Computed values

formula  symmetry  theory  result
NiRuCuSi  F-43m  r2SCAN  stiffness coefficient c11 311 GPa; stiffness coefficient c12 205 GPa; stiffness coefficient c44 108 GPa
SbNSe  P2_1/c  r2SCAN+rVV10  stiffness coefficient c44 16.9 GPa; stiffness coefficient c55 3.2 GPa; stiffness coefficient c66 1.3 GPa; stiffness coefficient c15 0.8 GPa; stiffness coefficient c25 -2.2 GPa; stiffness coefficient c35 -3.3 GPa
Nb2VSn  Ama2  r2SCAN  stiffness coefficient c44 80.9 GPa; stiffness coefficient c55 38.8 GPa; stiffness coefficient c66 29.9 GPa
Rb2Pt(IO3)6  R-3  r2SCAN  stiffness coefficient c15 3.4 GPa
MoNi2Pt2  C2/m  r2SCAN  stiffness coefficient c46 -11.6 GPa
Tm2MoO6  C2/c  r2SCAN  stiffness coefficient c44 55.1 GPa; stiffness coefficient c55 72.7 GPa; stiffness coefficient c66 38.8 GPa; stiffness coefficient c15 26.9 GPa; stiffness coefficient c25 2.7 GPa; stiffness coefficient c35 3.8 GPa
La2Zn3Ge  Pmm2  r2SCAN  stiffness coefficient c11 77.5 GPa; stiffness coefficient c12 59.5 GPa; stiffness coefficient c13 42.4 GPa; stiffness coefficient c22 112 GPa; stiffness coefficient c23 42.4 GPa; stiffness coefficient c33 130 GPa
PrIr3B2  P6/mmm  r2SCAN  stiffness coefficient c11 445 GPa; stiffness coefficient c12 116 GPa; stiffness coefficient c13 236 GPa; stiffness coefficient c33 218 GPa; stiffness coefficient c44 134 GPa